When monoclinic As2FeHf2NiZr2 [Pm] is calculated with DFT (LDA) (remark: doubtful: it includes the strain energy of another functional's geometry), the alloy formation enthalpy from the Pm parent compounds Zr4FeNiAs2 and Hf4FeNiAs2 is 1.481 meV per atom.